Relaxed structures from a DFT study of the ligand transfer O* + Hacac → O-H* + acac*, which hands acac to a top W atom (originally bonded to 5 O) on bare monoclinic WO3(001)

They can include metastable forms and reference structures, such as a clean host or a free molecule. Learned potentials proposed many of the starting structures, and made any amorphous part.

A slab (C5H8O98W32), relaxed in r2SCAN+rVV10 with the first 64 atoms held:
143
Lattice="10.4162 0 0 -0.0416 10.4161 0 0 0 32.5" pbc="T T F"
O 4.424 1.112 6
O 9.318 1.441 6.007
O 9.612 6.32 6
O 4.089 6.649 6.007
W 4.149 1.048 7.661
W 9.277 1.123 7.662
O 8.126 4.812 7.746
O 2.88 4.854 7.699
W 4.048 6.331 7.662
W 9.336 6.256 7.661
O 2.897 10.02 7.746
O 8.067 10.062 7.699
O 2.665 2.281 7.782
O 5.561 5.127 7.781
O 7.852 7.489 7.782
O 0.332 10.335 7.781
O 7.856 2.3 8.171
O 0.109 2.528 8.24
O 5.28 2.561 8.194
O 0.368 5.108 8.168
O 2.628 7.508 8.171
O 5.297 7.737 8.24
O 0.051 7.769 8.194
O 5.555 10.316 8.168
W 1.564 3.659 8.407
W 6.673 3.763 8.408
W 6.751 8.867 8.407
W 1.444 8.971 8.408
O 9.296 0.739 9.964
O 3.805 1.02 9.976
O 4.067 5.947 9.964
O 8.992 6.228 9.976
O 1.916 3.687 10.095
O 6.723 4.072 10.104
O 7.103 8.895 10.095
O 1.494 9.28 10.104
W 4.215 0.994 11.665
W 9.344 1.102 11.664
O 0.459 2.131 11.727
O 5.624 2.179 11.666
O 8.207 2.538 11.728
O 0.05 4.708 11.725
W 9.402 6.202 11.665
W 4.115 6.31 11.664
O 5.646 7.339 11.727
O 0.395 7.387 11.666
O 2.979 7.746 11.728
O 5.237 9.916 11.725
O 3.039 2.491 12.233
O 5.211 4.751 12.222
O 2.626 5.152 12.223
O 8.226 7.699 12.233
O -0.018 9.959 12.222
O 7.813 10.36 12.223
W 1.601 3.622 12.293
W 6.707 3.693 12.293
O 7.883 5.107 12.284
W 6.788 8.83 12.293
W 1.478 8.902 12.293
O 2.654 10.315 12.284
O 4.554 1.029 13.857
O 9.432 1.367 13.868
O 9.741 6.237 13.857
O 4.203 6.575 13.868
O 6.737 3.259 13.978
O 1.197 3.585 13.987
O 1.505 8.46 13.976
O 6.387 8.788 13.987
W 9.45 0.912 15.546
W 4.153 0.98 15.547
O 3.065 4.711 15.535
W 4.222 6.124 15.548
O 8.244 9.92 15.527
O 2.718 2.119 15.59
O 8.323 4.674 15.63
O 5.737 5.087 15.632
W 9.349 6.191 15.564
O 7.918 7.335 15.627
O 3.095 9.871 15.591
O 0.508 10.291 15.622
O 7.963 2.088 16.104
O 5.291 2.49 16.117
O 0.496 5.116 16.121
O 2.737 7.292 16.106
O 0.074 7.699 16.135
O 5.678 10.329 16.107
O 0.131 2.433 16.192
W 6.813 3.515 16.177
W 1.539 3.602 16.164
O 5.319 7.646 16.187
W 1.594 8.727 16.174
W 6.724 8.818 16.175
O 9.391 0.515 17.7
O 3.839 0.907 17.719
O 4.181 5.761 17.734
O 2.01 3.565 17.841
O 9.07 6.137 17.797
O 6.858 3.874 17.88
O 7.144 8.813 17.865
O 1.683 9.121 17.868
W 4.233 0.917 19.4
W 9.471 0.864 19.387
W 4.25 6.073 19.43
O 0.491 2.014 19.54
O 0.191 4.643 19.503
W 9.48 6.129 19.493
O 0.468 7.329 19.489
O 5.651 2.076 19.565
O 8.316 2.324 19.639
O 5.663 7.245 19.615
O 5.339 9.893 19.624
O 3.088 7.532 19.72
O 0.12 9.906 20.025
O 3.118 2.315 20.061
W 1.642 3.507 20.101
W 6.883 3.518 20.143
O 5.35 4.69 20.065
O 2.787 5.006 20.09
O 8.045 4.955 20.112
O 8.285 7.549 20.053
W 1.647 8.743 20.146
W 6.845 8.738 20.146
O 2.832 10.197 20.147
O 7.982 10.236 20.095
O 1.25 3.442 21.748
O 10.098 6.083 21.668
O 6.845 3.175 21.805
O 1.541 8.443 21.809
O 6.51 8.681 21.808
H 1.401 6.033 22.065
H 7.618 6.605 22.27
O 2.058 5.936 22.796
C 9.592 6.02 22.834
H 7.767 4.967 22.904
C 8.116 5.998 23.02
C 1.385 5.88 23.917
C 0.01 5.933 23.973
H 7.843 6.341 24.017
H 9.956 5.884 24.943
H 2.85 4.842 25.024
C 2.247 5.748 25.116
H 2.939 6.591 25.157
H 1.662 5.707 26.03

A slab (C5H8O98W32), relaxed in r2SCAN+rVV10 with the first 64 atoms held:
143
Lattice="10.4162 0 0 -0.0416 10.4161 0 0 0 32.5" pbc="T T F"
O 4.424 1.112 6
O 9.318 1.441 6.007
O 9.612 6.32 6
O 4.089 6.649 6.007
W 4.149 1.048 7.661
W 9.277 1.123 7.662
O 8.126 4.812 7.746
O 2.88 4.854 7.699
W 4.048 6.331 7.662
W 9.336 6.256 7.661
O 2.897 10.02 7.746
O 8.067 10.062 7.699
O 2.665 2.281 7.782
O 5.561 5.127 7.781
O 7.852 7.489 7.782
O 0.332 10.335 7.781
O 7.856 2.3 8.171
O 0.109 2.528 8.24
O 5.28 2.561 8.194
O 0.368 5.108 8.168
O 2.628 7.508 8.171
O 5.297 7.737 8.24
O 0.051 7.769 8.194
O 5.555 10.316 8.168
W 1.564 3.659 8.407
W 6.673 3.763 8.408
W 6.751 8.867 8.407
W 1.444 8.971 8.408
O 9.296 0.739 9.964
O 3.805 1.02 9.976
O 4.067 5.947 9.964
O 8.992 6.228 9.976
O 1.916 3.687 10.095
O 6.723 4.072 10.104
O 7.103 8.895 10.095
O 1.494 9.28 10.104
W 4.215 0.994 11.665
W 9.344 1.102 11.664
O 0.459 2.131 11.727
O 5.624 2.179 11.666
O 8.207 2.538 11.728
O 0.05 4.708 11.725
W 9.402 6.202 11.665
W 4.115 6.31 11.664
O 5.646 7.339 11.727
O 0.395 7.387 11.666
O 2.979 7.746 11.728
O 5.237 9.916 11.725
O 3.039 2.491 12.233
O 5.211 4.751 12.222
O 2.626 5.152 12.223
O 8.226 7.699 12.233
O -0.018 9.959 12.222
O 7.813 10.36 12.223
W 1.601 3.622 12.293
W 6.707 3.693 12.293
O 7.883 5.107 12.284
W 6.788 8.83 12.293
W 1.478 8.902 12.293
O 2.654 10.315 12.284
O 4.554 1.029 13.857
O 9.432 1.367 13.868
O 9.741 6.237 13.857
O 4.203 6.575 13.868
O 6.746 3.249 13.976
O 1.196 3.592 13.986
O 1.509 8.455 13.975
O 6.393 8.795 13.989
W 9.471 0.914 15.548
W 4.146 0.987 15.545
O 3.065 4.713 15.542
W 4.242 6.117 15.546
O 2.716 2.13 15.586
O 8.33 4.675 15.633
O 5.748 5.077 15.601
W 9.349 6.197 15.564
O 7.921 7.34 15.632
O 3.094 9.872 15.586
O 8.251 9.928 15.555
O 0.515 10.289 15.612
O 7.972 2.08 16.119
O 5.295 2.486 16.115
O 0.496 5.124 16.123
O 2.749 7.289 16.119
O 0.079 7.7 16.128
O 5.666 10.329 16.112
O 0.132 2.44 16.179
W 6.825 3.504 16.168
W 1.54 3.616 16.171
O 5.328 7.641 16.181
W 1.606 8.716 16.173
W 6.724 8.83 16.176
O 9.472 0.532 17.74
O 3.789 0.924 17.705
O 4.23 5.72 17.707
O 9.076 6.156 17.811
O 1.973 3.574 17.857
O 6.862 3.875 17.867
O 7.134 8.831 17.867
O 1.676 9.115 17.866
W 9.479 0.88 19.43
W 4.137 1.012 19.393
W 4.255 6.092 19.392
W 9.367 6.233 19.528
O 5.329 7.589 19.541
O 0.155 2.354 19.62
O 5.314 2.417 19.555
O 0.424 5.005 19.606
O 2.776 7.276 19.628
O 0.136 7.651 19.583
O 5.577 10.266 19.629
O 7.989 2.047 19.654
O 8.279 4.692 20.049
O 5.631 5.034 20.03
O 7.918 7.32 20.021
O 2.768 2.084 20.054
W 6.862 3.511 20.121
W 1.58 3.626 20.143
O 3.068 4.773 20.109
W 1.664 8.727 20.145
W 6.732 8.831 20.13
O 3.09 9.95 20.094
O 8.229 9.98 20.143
O 0.394 10.215 20.082
O 6.712 3.223 21.787
O 1.284 3.616 21.81
O 9.693 6.127 21.762
O 1.618 8.424 21.809
O 6.378 8.776 21.787
H 9.304 8.673 21.891
H 9.627 4.483 22.309
C 9.163 6.722 22.761
C 9.219 8.205 22.867
O 9.209 3.872 22.967
H 10.129 8.453 23.423
H 8.359 8.599 23.404
C 8.577 4.602 23.848
C 8.569 5.982 23.804
H 7.101 3.222 24.394
H 8.076 6.519 24.601
C 7.877 3.812 24.886
H 8.574 3.111 25.348
H 7.429 4.448 25.644

A slab (C5H8O98W32), relaxed in r2SCAN+rVV10 with the first 64 atoms held:
143
Lattice="10.4162 0 0 -0.0416 10.4161 0 0 0 32.5" pbc="T T F"
O 4.424 1.112 6
O 9.318 1.441 6.007
O 9.612 6.32 6
O 4.089 6.649 6.007
W 4.149 1.048 7.661
W 9.277 1.123 7.662
O 8.126 4.812 7.746
O 2.88 4.854 7.699
W 4.048 6.331 7.662
W 9.336 6.256 7.661
O 2.897 10.02 7.746
O 8.067 10.062 7.699
O 2.665 2.281 7.782
O 5.561 5.127 7.781
O 7.852 7.489 7.782
O 0.332 10.335 7.781
O 7.856 2.3 8.171
O 0.109 2.528 8.24
O 5.28 2.561 8.194
O 0.368 5.108 8.168
O 2.628 7.508 8.171
O 5.297 7.737 8.24
O 0.051 7.769 8.194
O 5.555 10.316 8.168
W 1.564 3.659 8.407
W 6.673 3.763 8.408
W 6.751 8.867 8.407
W 1.444 8.971 8.408
O 9.296 0.739 9.964
O 3.805 1.02 9.976
O 4.067 5.947 9.964
O 8.992 6.228 9.976
O 1.916 3.687 10.095
O 6.723 4.072 10.104
O 7.103 8.895 10.095
O 1.494 9.28 10.104
W 4.215 0.994 11.665
W 9.344 1.102 11.664
O 0.459 2.131 11.727
O 5.624 2.179 11.666
O 8.207 2.538 11.728
O 0.05 4.708 11.725
W 9.402 6.202 11.665
W 4.115 6.31 11.664
O 5.646 7.339 11.727
O 0.395 7.387 11.666
O 2.979 7.746 11.728
O 5.237 9.916 11.725
O 3.039 2.491 12.233
O 5.211 4.751 12.222
O 2.626 5.152 12.223
O 8.226 7.699 12.233
O -0.018 9.959 12.222
O 7.813 10.36 12.223
W 1.601 3.622 12.293
W 6.707 3.693 12.293
O 7.883 5.107 12.284
W 6.788 8.83 12.293
W 1.478 8.902 12.293
O 2.654 10.315 12.284
O 4.554 1.029 13.857
O 9.432 1.367 13.868
O 9.741 6.237 13.857
O 4.203 6.575 13.868
O 6.738 3.258 13.978
O 1.197 3.586 13.987
O 1.506 8.459 13.976
O 6.387 8.788 13.987
W 9.453 0.911 15.546
W 4.153 0.981 15.547
O 3.065 4.712 15.536
W 4.225 6.124 15.548
O 8.244 9.92 15.528
O 2.718 2.12 15.59
O 8.324 4.675 15.63
O 5.739 5.086 15.63
W 9.349 6.192 15.564
O 7.918 7.336 15.627
O 3.096 9.871 15.591
O 0.509 10.29 15.62
O 7.964 2.087 16.105
O 5.292 2.49 16.117
O 0.496 5.117 16.121
O 2.738 7.292 16.107
O 0.075 7.699 16.135
O 5.677 10.33 16.107
O 0.132 2.433 16.192
W 6.815 3.514 16.176
W 1.539 3.604 16.165
O 5.32 7.646 16.186
W 1.596 8.726 16.174
W 6.723 8.819 16.174
O 9.396 0.511 17.7
O 3.835 0.909 17.718
O 4.186 5.759 17.735
O 2.008 3.568 17.842
O 9.07 6.139 17.797
O 6.86 3.873 17.879
O 7.142 8.815 17.864
O 1.684 9.12 17.868
W 4.228 0.926 19.399
W 9.48 0.859 19.387
W 4.256 6.068 19.431
O 0.494 2.013 19.537
O 0.19 4.647 19.509
W 9.473 6.139 19.495
O 0.468 7.329 19.491
O 5.655 2.074 19.561
O 8.321 2.322 19.64
O 5.663 7.245 19.618
O 5.337 9.896 19.627
O 3.091 7.531 19.719
O 8.281 7.552 20.048
O 0.123 9.904 20.026
O 3.119 2.32 20.055
W 1.637 3.515 20.098
W 6.89 3.511 20.141
O 5.352 4.685 20.062
O 2.789 5.008 20.093
O 8.045 4.954 20.111
W 1.657 8.739 20.147
W 6.838 8.749 20.147
O 2.832 10.199 20.148
O 7.984 10.238 20.096
O 1.249 3.44 21.747
O 10.087 6.09 21.672
O 6.849 3.169 21.803
O 1.549 8.441 21.809
O 6.509 8.689 21.809
H 1.393 6.043 22.082
H 7.605 6.599 22.258
O 2.042 5.93 22.817
C 9.575 6.01 22.834
H 7.746 4.963 22.902
C 8.098 5.994 23.014
C 1.36 5.846 23.93
C -0.015 5.9 23.977
H 7.821 6.341 24.007
H 9.924 5.832 24.943
H 2.803 4.769 25.028
C 2.211 5.681 25.132
H 2.914 6.515 25.195
H 1.619 5.63 26.041

A slab (C5H8O98W32), relaxed in r2SCAN+rVV10 with the first 64 atoms held:
143
Lattice="10.4162 0 0 -0.0416 10.4161 0 0 0 32.5" pbc="T T F"
O 4.424 1.112 6
O 9.318 1.441 6.007
O 9.612 6.32 6
O 4.089 6.649 6.007
W 4.149 1.048 7.661
W 9.277 1.123 7.662
O 8.126 4.812 7.746
O 2.88 4.854 7.699
W 4.048 6.331 7.662
W 9.336 6.256 7.661
O 2.897 10.02 7.746
O 8.067 10.062 7.699
O 2.665 2.281 7.782
O 5.561 5.127 7.781
O 7.852 7.489 7.782
O 0.332 10.335 7.781
O 7.856 2.3 8.171
O 0.109 2.528 8.24
O 5.28 2.561 8.194
O 0.368 5.108 8.168
O 2.628 7.508 8.171
O 5.297 7.737 8.24
O 0.051 7.769 8.194
O 5.555 10.316 8.168
W 1.564 3.659 8.407
W 6.673 3.763 8.408
W 6.751 8.867 8.407
W 1.444 8.971 8.408
O 9.296 0.739 9.964
O 3.805 1.02 9.976
O 4.067 5.947 9.964
O 8.992 6.228 9.976
O 1.916 3.687 10.095
O 6.723 4.072 10.104
O 7.103 8.895 10.095
O 1.494 9.28 10.104
W 4.215 0.994 11.665
W 9.344 1.102 11.664
O 0.459 2.131 11.727
O 5.624 2.179 11.666
O 8.207 2.538 11.728
O 0.05 4.708 11.725
W 9.402 6.202 11.665
W 4.115 6.31 11.664
O 5.646 7.339 11.727
O 0.395 7.387 11.666
O 2.979 7.746 11.728
O 5.237 9.916 11.725
O 3.039 2.491 12.233
O 5.211 4.751 12.222
O 2.626 5.152 12.223
O 8.226 7.699 12.233
O -0.018 9.959 12.222
O 7.813 10.36 12.223
W 1.601 3.622 12.293
W 6.707 3.693 12.293
O 7.883 5.107 12.284
W 6.788 8.83 12.293
W 1.478 8.902 12.293
O 2.654 10.315 12.284
O 4.554 1.029 13.857
O 9.432 1.367 13.868
O 9.741 6.237 13.857
O 4.203 6.575 13.868
O 6.742 3.25 13.976
O 1.203 3.585 13.987
O 1.507 8.455 13.975
O 6.398 8.787 13.99
W 9.47 0.915 15.548
W 4.153 0.979 15.547
O 3.074 4.709 15.547
W 4.241 6.119 15.547
O 2.72 2.126 15.607
O 8.333 4.666 15.618
O 5.754 5.083 15.609
W 9.355 6.184 15.565
O 3.096 9.871 15.584
O 8.258 9.922 15.554
O 0.517 10.29 15.613
O 7.926 7.331 15.659
O 7.969 2.078 16.113
O 5.295 2.492 16.121
O 0.509 5.124 16.101
O 2.747 7.288 16.115
O 0.078 7.697 16.138
O 5.676 10.334 16.091
O 0.132 2.443 16.18
W 6.823 3.505 16.172
W 1.547 3.61 16.176
O 5.325 7.647 16.179
W 1.601 8.715 16.171
W 6.728 8.827 16.173
O 9.469 0.543 17.734
O 3.827 0.901 17.714
O 4.234 5.73 17.709
O 9.115 6.072 17.81
O 1.96 3.589 17.867
O 6.882 3.878 17.872
O 7.11 8.854 17.868
O 1.681 9.12 17.863
W 9.525 0.839 19.433
W 4.208 0.963 19.396
W 4.295 6.047 19.404
O 5.681 2.058 19.51
W 9.44 6.176 19.518
O 0.481 7.304 19.499
O 5.678 7.243 19.625
O 3.127 7.542 19.628
O 0.515 2.015 19.681
O 8.358 2.328 19.663
O 0.171 4.655 19.696
O 5.325 9.907 19.677
O 8.268 7.596 19.928
O 3.145 2.353 20.029
O 5.363 4.662 20.029
O 0.142 9.861 20.045
W 6.914 3.487 20.127
O 2.814 5.039 20.082
O 8.027 4.969 20.133
W 1.713 8.701 20.126
W 6.804 8.787 20.142
O 2.831 10.208 20.141
O 7.993 10.251 20.103
W 1.637 3.569 20.169
O 9.757 6.434 21.74
O 6.812 3.126 21.781
O 1.428 3.481 21.847
O 1.653 8.348 21.781
O 6.541 8.671 21.814
H 9.34 3.951 22.13
H 9.712 8.123 22.078
O 9.368 8.821 22.691
C 9.296 5.967 22.831
C 9.257 4.498 23.063
H 8.352 4.205 23.593
H 10.12 4.232 23.68
C 8.86 8.207 23.73
C 8.852 6.834 23.853
H 7.415 9.619 24.285
C 8.278 9.124 24.737
H 8.443 6.401 24.754
H 9.001 9.899 24.994
H 7.963 8.593 25.631

A slab (C5H8O98W32), relaxed in r2SCAN+rVV10 with the first 64 atoms held:
143
Lattice="10.4162 0 0 -0.0416 10.4161 0 0 0 32.5" pbc="T T F"
O 4.424 1.112 6
O 9.318 1.441 6.007
O 9.612 6.32 6
O 4.089 6.649 6.007
W 4.149 1.048 7.661
W 9.277 1.123 7.662
O 8.126 4.812 7.746
O 2.88 4.854 7.699
W 4.048 6.331 7.662
W 9.336 6.256 7.661
O 2.897 10.02 7.746
O 8.067 10.062 7.699
O 2.665 2.281 7.782
O 5.561 5.127 7.781
O 7.852 7.489 7.782
O 0.332 10.335 7.781
O 7.856 2.3 8.171
O 0.109 2.528 8.24
O 5.28 2.561 8.194
O 0.368 5.108 8.168
O 2.628 7.508 8.171
O 5.297 7.737 8.24
O 0.051 7.769 8.194
O 5.555 10.316 8.168
W 1.564 3.659 8.407
W 6.673 3.763 8.408
W 6.751 8.867 8.407
W 1.444 8.971 8.408
O 9.296 0.739 9.964
O 3.805 1.02 9.976
O 4.067 5.947 9.964
O 8.992 6.228 9.976
O 1.916 3.687 10.095
O 6.723 4.072 10.104
O 7.103 8.895 10.095
O 1.494 9.28 10.104
W 4.215 0.994 11.665
W 9.344 1.102 11.664
O 0.459 2.131 11.727
O 5.624 2.179 11.666
O 8.207 2.538 11.728
O 0.05 4.708 11.725
W 9.402 6.202 11.665
W 4.115 6.31 11.664
O 5.646 7.339 11.727
O 0.395 7.387 11.666
O 2.979 7.746 11.728
O 5.237 9.916 11.725
O 3.039 2.491 12.233
O 5.211 4.751 12.222
O 2.626 5.152 12.223
O 8.226 7.699 12.233
O -0.018 9.959 12.222
O 7.813 10.36 12.223
W 1.601 3.622 12.293
W 6.707 3.693 12.293
O 7.883 5.107 12.284
W 6.788 8.83 12.293
W 1.478 8.902 12.293
O 2.654 10.315 12.284
O 4.554 1.029 13.857
O 9.432 1.367 13.868
O 9.741 6.237 13.857
O 4.203 6.575 13.868
O 6.742 3.25 13.976
O 1.203 3.585 13.987
O 1.507 8.455 13.975
O 6.398 8.788 13.99
W 9.469 0.916 15.548
W 4.152 0.98 15.547
O 3.074 4.709 15.547
W 4.24 6.12 15.547
O 2.72 2.126 15.607
O 8.332 4.667 15.62
O 5.753 5.083 15.611
W 9.355 6.184 15.564
O 3.096 9.871 15.585
O 8.257 9.923 15.554
O 0.517 10.29 15.614
O 7.925 7.331 15.659
O 7.968 2.078 16.113
O 5.294 2.492 16.121
O 0.508 5.125 16.102
O 2.746 7.288 16.114
O 0.077 7.697 16.138
O 5.675 10.334 16.092
O 0.132 2.443 16.18
W 6.823 3.506 16.173
W 1.547 3.61 16.176
O 5.325 7.647 16.179
W 1.6 8.716 16.172
W 6.728 8.827 16.173
O 9.469 0.543 17.734
O 3.825 0.902 17.714
O 4.231 5.732 17.71
O 9.114 6.073 17.812
O 1.96 3.59 17.867
O 6.88 3.877 17.874
O 7.111 8.853 17.867
O 1.681 9.119 17.864
W 9.525 0.84 19.433
W 4.206 0.961 19.396
W 4.294 6.047 19.405
O 5.679 2.058 19.513
W 9.439 6.174 19.52
O 0.479 7.306 19.504
O 5.676 7.244 19.621
O 3.125 7.542 19.636
O 0.514 2.017 19.679
O 8.357 2.329 19.664
O 0.171 4.656 19.695
O 5.324 9.906 19.671
O 8.266 7.596 19.932
O 3.143 2.353 20.029
O 5.361 4.663 20.03
O 0.141 9.863 20.047
W 6.912 3.485 20.127
O 2.812 5.038 20.083
O 8.025 4.968 20.133
W 1.711 8.7 20.13
W 6.804 8.788 20.141
O 2.829 10.208 20.141
O 7.991 10.252 20.103
W 1.637 3.568 20.169
O 9.755 6.43 21.743
O 6.811 3.127 21.782
O 1.426 3.48 21.846
O 1.649 8.352 21.786
O 6.535 8.672 21.812
H 9.335 3.945 22.132
H 9.705 8.118 22.081
O 9.358 8.816 22.693
C 9.291 5.962 22.833
C 9.258 4.492 23.065
H 8.359 4.197 23.604
H 10.129 4.231 23.673
C 8.846 8.201 23.73
C 8.839 6.827 23.852
H 7.397 9.611 24.277
C 8.257 9.116 24.734
H 8.427 6.394 24.751
H 8.978 9.891 24.997
H 7.937 8.583 25.625

A slab (C5H8O98W32), relaxed in r2SCAN+rVV10 with the first 64 atoms held:
143
Lattice="10.4162 0 0 -0.0416 10.4161 0 0 0 32.5" pbc="T T F"
O 4.424 1.112 6
O 9.318 1.441 6.007
O 9.612 6.32 6
O 4.089 6.649 6.007
W 4.149 1.048 7.661
W 9.277 1.123 7.662
O 8.126 4.812 7.746
O 2.88 4.854 7.699
W 4.048 6.331 7.662
W 9.336 6.256 7.661
O 2.897 10.02 7.746
O 8.067 10.062 7.699
O 2.665 2.281 7.782
O 5.561 5.127 7.781
O 7.852 7.489 7.782
O 0.332 10.335 7.781
O 7.856 2.3 8.171
O 0.109 2.528 8.24
O 5.28 2.561 8.194
O 0.368 5.108 8.168
O 2.628 7.508 8.171
O 5.297 7.737 8.24
O 0.051 7.769 8.194
O 5.555 10.316 8.168
W 1.564 3.659 8.407
W 6.673 3.763 8.408
W 6.751 8.867 8.407
W 1.444 8.971 8.408
O 9.296 0.739 9.964
O 3.805 1.02 9.976
O 4.067 5.947 9.964
O 8.992 6.228 9.976
O 1.916 3.687 10.095
O 6.723 4.072 10.104
O 7.103 8.895 10.095
O 1.494 9.28 10.104
W 4.215 0.994 11.665
W 9.344 1.102 11.664
O 0.459 2.131 11.727
O 5.624 2.179 11.666
O 8.207 2.538 11.728
O 0.05 4.708 11.725
W 9.402 6.202 11.665
W 4.115 6.31 11.664
O 5.646 7.339 11.727
O 0.395 7.387 11.666
O 2.979 7.746 11.728
O 5.237 9.916 11.725
O 3.039 2.491 12.233
O 5.211 4.751 12.222
O 2.626 5.152 12.223
O 8.226 7.699 12.233
O -0.018 9.959 12.222
O 7.813 10.36 12.223
W 1.601 3.622 12.293
W 6.707 3.693 12.293
O 7.883 5.107 12.284
W 6.788 8.83 12.293
W 1.478 8.902 12.293
O 2.654 10.315 12.284
O 4.554 1.029 13.857
O 9.432 1.367 13.868
O 9.741 6.237 13.857
O 4.203 6.575 13.868
O 6.742 3.25 13.976
O 1.203 3.585 13.987
O 1.507 8.455 13.975
O 6.399 8.787 13.99
W 9.469 0.916 15.548
W 4.153 0.979 15.547
O 3.075 4.709 15.547
W 4.241 6.119 15.547
O 2.72 2.126 15.607
O 8.333 4.666 15.618
O 5.754 5.083 15.609
W 9.355 6.183 15.565
O 3.096 9.871 15.584
O 8.258 9.922 15.554
O 0.517 10.29 15.614
O 7.926 7.331 15.66
O 7.969 2.078 16.113
O 5.295 2.492 16.122
O 0.509 5.125 16.101
O 2.747 7.288 16.115
O 0.078 7.697 16.138
O 5.676 10.334 16.091
O 0.132 2.443 16.18
W 6.823 3.505 16.172
W 1.547 3.61 16.176
O 5.326 7.647 16.179
W 1.601 8.716 16.171
W 6.728 8.827 16.173
O 9.469 0.544 17.734
O 3.827 0.9 17.713
O 4.233 5.731 17.709
O 9.116 6.071 17.81
O 1.96 3.589 17.868
O 6.881 3.878 17.873
O 7.11 8.854 17.868
O 1.682 9.121 17.864
W 9.525 0.841 19.433
W 4.21 0.961 19.395
W 4.294 6.049 19.404
O 5.68 2.059 19.509
W 9.442 6.174 19.519
O 0.481 7.305 19.499
O 5.677 7.244 19.624
O 3.126 7.543 19.628
O 0.515 2.016 19.682
O 8.357 2.329 19.663
O 0.172 4.654 19.696
O 5.325 9.907 19.675
O 8.268 7.596 19.93
O 3.145 2.353 20.029
O 5.362 4.663 20.029
O 0.142 9.862 20.045
W 6.912 3.487 20.127
O 2.813 5.039 20.083
O 8.027 4.969 20.134
W 1.712 8.703 20.126
W 6.806 8.787 20.142
O 2.831 10.208 20.142
O 7.992 10.252 20.104
W 1.64 3.567 20.17
O 9.758 6.432 21.739
O 6.809 3.126 21.781
O 1.429 3.48 21.847
O 1.652 8.349 21.781
O 6.54 8.671 21.813
H 9.344 3.95 22.13
H 9.714 8.122 22.077
O 9.368 8.82 22.69
C 9.295 5.966 22.83
C 9.254 4.497 23.062
H 8.346 4.204 23.586
H 10.114 4.232 23.685
C 8.859 8.207 23.728
C 8.851 6.833 23.851
H 7.42 9.627 24.278
C 8.277 9.124 24.734
H 8.441 6.401 24.752
H 9.004 9.893 24.999
H 7.952 8.592 25.624
